low-density amorphous structure of InGaZnO₄ at 4.75 grams per cubic centimetre, Ga atom (bonded to 4 O; 2.95 Å from the defect) at interstitial H (charge -1; as a hydroxyl; nearest metals Zn at 2.6 Å, In at 2.7 Å, Ga at 2.7 Å, Zn at 2.8 Å and Ga at 2.9 Å) by r2SCAN meta-GGA (remark: such values missed their lab check; a learned potential made the glass; metals trap two of the electrons, and in HSE06 such forms are almost never as stable as charge +1; includes a lasting rearrangement of the glass; the sign means little, as η is near 1) -> ⁷¹Ga quadrupole coupling C_Q (eQV_zz/h) -21.6 MHz, asymmetry parameter of the nuclear quadrupole interaction 0.91